transition-state theory with Eckart tunneling on PW6B95-D3(BJ)//ωB97X-D3(BJ) predicts that the gas-phase reaction SiH₃N(CH₃)₂ + HCl → SiH₃Cl + HN(CH₃)₂ (remark: the same calculation in ωB97M-V missed its lab check on rates; overstated, as the saddle lies below the reactants) has a log₁₀[k∞(100 °C)/(cm³ molec⁻¹ s⁻¹)] of -11.8, a log₁₀[k∞(200 °C)/(cm³ molec⁻¹ s⁻¹)] of -12.3, a log₁₀[k∞(300 °C)/(cm³ molec⁻¹ s⁻¹)] of -12.5 and a log₁₀[k∞(400 °C)/(cm³ molec⁻¹ s⁻¹)] of -12.7. transition-state theory with Eckart tunneling on PBE0-D3(BJ)//ωB97X-D3(BJ) gives the gas-phase reaction HN(CH3)2 + SiCl(OSiH3)3 → HCl + Si(OSiH3)3(N(CH3)2) (second reactant: a molecular model of a chloride; surface modeled: silica) (remark: not checked against measurements; overstated, as the saddle lies below the reactants) a log₁₀[k∞(100 °C)/(cm³ molec⁻¹ s⁻¹)] of -18.3, a log₁₀[k∞(200 °C)/(cm³ molec⁻¹ s⁻¹)] of -18.0, a log₁₀[k∞(300 °C)/(cm³ molec⁻¹ s⁻¹)] of -17.8 and a log₁₀[k∞(400 °C)/(cm³ molec⁻¹ s⁻¹)] of -17.5. transition-state theory with Eckart tunneling on PW6B95-D3(BJ)//ωB97X-D3(BJ) gives the gas-phase abstraction Ru(cymene)(chd) + OH → Ru(cyclo[C(CH(CH3)2)CHCHC(CH2)CHCH])(chd) + H2O (chd: 1,3-cyclohexadiene, cymene: p-cymene) (remark: not checked against measurements; overstated, as the saddle lies below the reactants) a log₁₀[k∞(100 °C)/(cm³ molec⁻¹ s⁻¹)] of -9.3, a log₁₀[k∞(200 °C)/(cm³ molec⁻¹ s⁻¹)] of -9.2, a log₁₀[k∞(300 °C)/(cm³ molec⁻¹ s⁻¹)] of -9.4 and a log₁₀[k∞(400 °C)/(cm³ molec⁻¹ s⁻¹)] of -9.8. transition-state theory with Eckart tunneling on ωB97M-V//ωB97X-D3(BJ) predicts that the gas-phase silylation MoO2(acac)2 + Si2H6 → MoO2(SiH3)(acac) + SiH3OC(CH3)(CHC(CH3)(O)) (acac: acetylacetonate) (remark: not checked against measurements; part of the path wasn't followed, so the barrier may be higher) has a log₁₀[k∞(100 °C)/(cm³ molec⁻¹ s⁻¹)] of -39.2, a log₁₀[k∞(200 °C)/(cm³ molec⁻¹ s⁻¹)] of -34.3, a log₁₀[k∞(300 °C)/(cm³ molec⁻¹ s⁻¹)] of -31.0 and a log₁₀[k∞(400 °C)/(cm³ molec⁻¹ s⁻¹)] of -28.7. transition-state theory with Eckart tunneling on r²SCAN-D4//ωB97X-D3(BJ) predicts that the gas-phase reaction Hf(CH3O)3Cp + cyclo[NHSiH2NHSiH2] → Hf(cyclo[NSiH2NHSiH2])(CH3O)2Cp + CH3OH (second reactant: a molecular model of a silazane ring of two Si; surface modeled: silicon nitride) (remark: not checked against measurements; a structure keeps a stray imaginary mode) has a log₁₀[k∞(100 °C)/(cm³ molec⁻¹ s⁻¹)] of -21.3, a log₁₀[k∞(200 °C)/(cm³ molec⁻¹ s⁻¹)] of -20.2, a log₁₀[k∞(300 °C)/(cm³ molec⁻¹ s⁻¹)] of -19.5 and a log₁₀[k∞(400 °C)/(cm³ molec⁻¹ s⁻¹)] of -19.0. transition-state theory with Eckart tunneling on PBE0-D3(BJ)//ωB97X-D3(BJ) predicts that the gas-phase abstraction WF5 + H → WF4 + HF (remark: not checked against measurements; spin-contaminated; strong spin-orbit coupling is left out) has a log₁₀[k∞(100 °C)/(cm³ molec⁻¹ s⁻¹)] of -18.4, a log₁₀[k∞(200 °C)/(cm³ molec⁻¹ s⁻¹)] of -17.2, a log₁₀[k∞(300 °C)/(cm³ molec⁻¹ s⁻¹)] of -16.3 and a log₁₀[k∞(400 °C)/(cm³ molec⁻¹ s⁻¹)] of -15.7. transition-state theory with Eckart tunneling on PW6B95-D3(BJ)//ωB97X-D3(BJ) predicts that the gas-phase reaction Ga(C₂H₅)₃ + CH₃OH → Ga(C₂H₅)₂(CH₃O) + C₂H₆ (remark: the same calculation in ωB97M-V missed its lab check on rates) has a log₁₀[k∞(100 °C)/(cm³ molec⁻¹ s⁻¹)] of -19.1, a log₁₀[k∞(200 °C)/(cm³ molec⁻¹ s⁻¹)] of -18.2, a log₁₀[k∞(300 °C)/(cm³ molec⁻¹ s⁻¹)] of -17.6 and a log₁₀[k∞(400 °C)/(cm³ molec⁻¹ s⁻¹)] of -17.1. transition-state theory with Eckart tunneling on PW6B95-D3(BJ)//ωB97X-D3(BJ) gives the gas-phase reaction between MoOF₄ and BH₃ yielding the addition product MoH(BH₂O)F₄ (remark: not checked against measurements; may be far slower at low pressure) a log₁₀[k∞(100 °C)/(cm³ molec⁻¹ s⁻¹)] of -16.2, a log₁₀[k∞(200 °C)/(cm³ molec⁻¹ s⁻¹)] of -15.5, a log₁₀[k∞(300 °C)/(cm³ molec⁻¹ s⁻¹)] of -15.0 and a log₁₀[k∞(400 °C)/(cm³ molec⁻¹ s⁻¹)] of -14.7. transition-state theory with Eckart tunneling on PW6B95-D3(BJ)//ωB97X-D3(BJ) gives the gas-phase reaction Mo(CO)5 + Si(OH)(CH3)(OSiH3)2 → MoH(OSi(CH3)(OSiH3)2)(CO)5 (second reactant: a molecular model of a silanol beside a methyl; surface modeled: a low-k organosilicate) (remark: not checked against measurements) a log₁₀[k∞(100 °C)/(cm³ molec⁻¹ s⁻¹)] of -26.0, a log₁₀[k∞(200 °C)/(cm³ molec⁻¹ s⁻¹)] of -24.1, a log₁₀[k∞(300 °C)/(cm³ molec⁻¹ s⁻¹)] of -22.8 and a log₁₀[k∞(400 °C)/(cm³ molec⁻¹ s⁻¹)] of -21.8. transition-state theory with Eckart tunneling on PBE0-D3(BJ)//ωB97X-D3(BJ) predicts that the gas-phase reaction MoO₂I₂ + HCOOH → MoO₂(HCOO)I + HI (remark: the same calculation in ωB97M-V missed its lab check on rates) has a log₁₀[k∞(100 °C)/(cm³ molec⁻¹ s⁻¹)] of -21.9, a log₁₀[k∞(200 °C)/(cm³ molec⁻¹ s⁻¹)] of -20.3, a log₁₀[k∞(300 °C)/(cm³ molec⁻¹ s⁻¹)] of -19.3 and a log₁₀[k∞(400 °C)/(cm³ molec⁻¹ s⁻¹)] of -18.5. transition-state theory with Eckart tunneling on ωB97M-V//ωB97X-D3(BJ) gives the gas-phase reaction Al(CH3CH(CH3)O)(CH3)2 + SiH(NH2)3 → AlH(CH3)2 + Si(NH2)3(OCH(CH3)2) (second reactant: a molecular model of a hydride on nitride; surface modeled: silicon nitride) (remark: not checked against measurements; overstated, as the saddle lies below the reactants) a log₁₀[k∞(100 °C)/(cm³ molec⁻¹ s⁻¹)] of -16.6, a log₁₀[k∞(200 °C)/(cm³ molec⁻¹ s⁻¹)] of -16.7, a log₁₀[k∞(300 °C)/(cm³ molec⁻¹ s⁻¹)] of -16.7 and a log₁₀[k∞(400 °C)/(cm³ molec⁻¹ s⁻¹)] of -16.7. transition-state theory with Eckart tunneling on ωB97M-V//ωB97X-D3(BJ) gives the gas-phase oxidative addition CoCp(CO) + CH3OH → CoH(CH3O)Cp(CO) (remark: this method missed its lab check on rates; needs a change of spin, so may be far slower; may be far slower at low pressure) a common logarithm of the limiting high-pressure second-order rate constant in cm³/(molecule·s) at 100 °C via the singlet pathway of -29.8, a common logarithm of the limiting high-pressure second-order rate constant in cm³/(molecule·s) at 200 °C via the singlet pathway of -26.8, a common logarithm of the limiting high-pressure second-order rate constant in cm³/(molecule·s) at 300 °C via the singlet pathway of -24.8 and a common logarithm of the limiting high-pressure second-order rate constant in cm³/(molecule·s) at 400 °C via the singlet pathway of -23.3. transition-state theory with Eckart tunneling on PW6B95-D3(BJ)//ωB97X-D3(BJ) predicts that the gas-phase silylation InCl3 + SiHCl3 → In(SiCl3)Cl2 + HCl (remark: not checked against measurements) has a log₁₀[k∞(100 °C)/(cm³ molec⁻¹ s⁻¹)] of -34.2, a log₁₀[k∞(200 °C)/(cm³ molec⁻¹ s⁻¹)] of -30.1, a log₁₀[k∞(300 °C)/(cm³ molec⁻¹ s⁻¹)] of -27.4 and a log₁₀[k∞(400 °C)/(cm³ molec⁻¹ s⁻¹)] of -25.5. transition-state theory with Eckart tunneling on CCSD(T)//ωB97X-D3(BJ) predicts that the gas-phase reaction HfI₄ + CH₃OH → Hf(CH₃O)I₃ + HI (remark: the same calculation in ωB97M-V missed its lab check on rates; its basis overbinds saddles with such heavy atoms, so the barrier is probably too low) has a log₁₀[k∞(100 °C)/(cm³ molec⁻¹ s⁻¹)] of -14.2, a log₁₀[k∞(200 °C)/(cm³ molec⁻¹ s⁻¹)] of -14.1, a log₁₀[k∞(300 °C)/(cm³ molec⁻¹ s⁻¹)] of -14.0 and a log₁₀[k∞(400 °C)/(cm³ molec⁻¹ s⁻¹)] of -13.8. transition-state theory with Eckart tunneling on PW6B95-D3(BJ)//ωB97X-D3(BJ) gives the gas-phase reaction between WOF₄ and BH₃ yielding the addition product WH(BH₂O)F₄ (remark: not checked against measurements; overstated, as the saddle lies below the reactants; may be far slower at low pressure) a log₁₀[k∞(100 °C)/(cm³ molec⁻¹ s⁻¹)] of -12.7, a log₁₀[k∞(200 °C)/(cm³ molec⁻¹ s⁻¹)] of -12.7, a log₁₀[k∞(300 °C)/(cm³ molec⁻¹ s⁻¹)] of -12.8 and a log₁₀[k∞(400 °C)/(cm³ molec⁻¹ s⁻¹)] of -12.7. transition-state theory with Eckart tunneling on r²SCAN-D4//ωB97X-D3(BJ) gives the gas-phase abstraction Ni(tmeda)Cl2 + OH → Ni(CH3N(CH3)CH2CHN(CH3)CH3)Cl2 + H2O (tmeda: tetramethylethylenediamine) (remark: not checked against measurements; spin-contaminated) a log₁₀[k∞(100 °C)/(cm³ molec⁻¹ s⁻¹)] of -9.5, a log₁₀[k∞(200 °C)/(cm³ molec⁻¹ s⁻¹)] of -10.1, a log₁₀[k∞(300 °C)/(cm³ molec⁻¹ s⁻¹)] of -10.7 and a log₁₀[k∞(400 °C)/(cm³ molec⁻¹ s⁻¹)] of -11.1. transition-state theory with Eckart tunneling on ωB97M-V//ωB97X-D3(BJ) predicts that the gas-phase ligand exchange TiI4 + Zn(C2H5)2 → Ti(C2H5)I3 + Zn(C2H5)I (remark: not checked against measurements; part of the path wasn't followed, so the barrier may be higher; overstated, as the saddle lies below the reactants) has a log₁₀[k∞(100 °C)/(cm³ molec⁻¹ s⁻¹)] of -15.0, a log₁₀[k∞(200 °C)/(cm³ molec⁻¹ s⁻¹)] of -15.1, a log₁₀[k∞(300 °C)/(cm³ molec⁻¹ s⁻¹)] of -15.1 and a log₁₀[k∞(400 °C)/(cm³ molec⁻¹ s⁻¹)] of -15.1. transition-state theory with Eckart tunneling on r²SCAN-D4//ωB97X-D3(BJ) predicts that the gas-phase protolysis Pt(acac)2 + HCOOH → Pt(HCOO)(acac) + Hacac (Hacac: acetylacetone (enol), acac: acetylacetonate) (remark: the same calculation in ωB97M-V missed its lab check on rates; part of the path wasn't followed, so the barrier may be higher) has a log₁₀[k∞(100 °C)/(cm³ molec⁻¹ s⁻¹)] of -21.1, a log₁₀[k∞(200 °C)/(cm³ molec⁻¹ s⁻¹)] of -19.7, a log₁₀[k∞(300 °C)/(cm³ molec⁻¹ s⁻¹)] of -18.7 and a log₁₀[k∞(400 °C)/(cm³ molec⁻¹ s⁻¹)] of -18.0. transition-state theory with Eckart tunneling on r²SCAN-D4//ωB97X-D3(BJ) predicts that the gas-phase reaction Hf(MeCp)2(CH3)2 + cyclo[OSiH2OSiH2OSiH2] → Hf(OSiH2OSiH2OSiH2CH3)(MeCp)2(CH3) (second reactant: a molecular model of a siloxane ring of three Si; surface modeled: silica) (remark: not checked against measurements) has a log₁₀[k∞(100 °C)/(cm³ molec⁻¹ s⁻¹)] of -29.0, a log₁₀[k∞(200 °C)/(cm³ molec⁻¹ s⁻¹)] of -26.6, a log₁₀[k∞(300 °C)/(cm³ molec⁻¹ s⁻¹)] of -25.0 and a log₁₀[k∞(400 °C)/(cm³ molec⁻¹ s⁻¹)] of -23.8. transition-state theory with Eckart tunneling on PW6B95-D3(BJ)//ωB97X-D3(BJ) (ωB97X-V for some structures) gives the gas-phase reaction MoO2Br2 + Si(CH3)(OSiH3)3 → MoO2(CH3)Br + SiBr(OSiH3)3 (second reactant: a molecular model of a methyl; surface modeled: a low-k organosilicate) (remark: not checked against measurements; another of the model's groups binds in the highest saddle, which may lie too low) a log₁₀[k∞(100 °C)/(cm³ molec⁻¹ s⁻¹)] of -40.1, a log₁₀[k∞(200 °C)/(cm³ molec⁻¹ s⁻¹)] of -35.2, a log₁₀[k∞(300 °C)/(cm³ molec⁻¹ s⁻¹)] of -31.9 and a log₁₀[k∞(400 °C)/(cm³ molec⁻¹ s⁻¹)] of -29.6. transition-state theory with Eckart tunneling on CCSD(T)//ωB97X-D3(BJ) gives the gas-phase oxidative addition IrCl3 + NH3 → IrH(NH2)Cl3 (remark: the same calculation in ωB97M-V missed its lab check on rates; a large T1 diagnostic; needs a change of spin, so may be far slower; may be far slower at low pressure; the pair may be trapped as a complex; strong spin-orbit coupling is left out; its basis overbinds saddles with such heavy atoms, so the barrier is probably too low) a log10 k_HPL (triplet pathway, T = 100 °C, k in cm³/molecule/s) of -13.1, a log10 k_HPL (triplet pathway, T = 200 °C, k in cm³/molecule/s) of -13.2, a log10 k_HPL (triplet pathway, T = 300 °C, k in cm³/molecule/s) of -13.2 and a log10 k_HPL (triplet pathway, T = 400 °C, k in cm³/molecule/s) of -13.2. transition-state theory with Eckart tunneling on ωB97M-V//ωB97X-D3(BJ) predicts that the gas-phase reaction HfCpCl3 + SiCl(OSiH3)3 → HfCl4 + Si(OSiH3)3(cyclo[CHCHCHCHCH]) (second reactant: a molecular model of a chloride; surface modeled: silica) (remark: not checked against measurements) has a log₁₀[k∞(100 °C)/(cm³ molec⁻¹ s⁻¹)] of -46.5, a log₁₀[k∞(200 °C)/(cm³ molec⁻¹ s⁻¹)] of -40.6, a log₁₀[k∞(300 °C)/(cm³ molec⁻¹ s⁻¹)] of -36.6 and a log₁₀[k∞(400 °C)/(cm³ molec⁻¹ s⁻¹)] of -33.8. transition-state theory with Eckart tunneling on r²SCAN-D4//ωB97X-D3(BJ) predicts that the gas-phase reaction SiCl₄ + (CH₃)₃CNH₂ → SiCl₃NHC(CH₃)₃ + HCl (remark: the same calculation in ωB97M-V missed its lab check on rates) has a log₁₀[k∞(100 °C)/(cm³ molec⁻¹ s⁻¹)] of -22.3, a log₁₀[k∞(200 °C)/(cm³ molec⁻¹ s⁻¹)] of -20.8, a log₁₀[k∞(300 °C)/(cm³ molec⁻¹ s⁻¹)] of -19.8 and a log₁₀[k∞(400 °C)/(cm³ molec⁻¹ s⁻¹)] of -19.1. transition-state theory with Eckart tunneling on ωB97M-V//ωB97X-D3(BJ) gives the gas-phase ligand exchange Ta((CH3)3CN)(N(CH3)2)3 + Si2H6 → TaH((CH3)3CN)(N(CH3)2)2 + CH3N(CH3)SiH2SiH3 (remark: not checked against measurements) a log₁₀[k∞(100 °C)/(cm³ molec⁻¹ s⁻¹)] of -20.9, a log₁₀[k∞(200 °C)/(cm³ molec⁻¹ s⁻¹)] of -19.9, a log₁₀[k∞(300 °C)/(cm³ molec⁻¹ s⁻¹)] of -19.2 and a log₁₀[k∞(400 °C)/(cm³ molec⁻¹ s⁻¹)] of -18.7.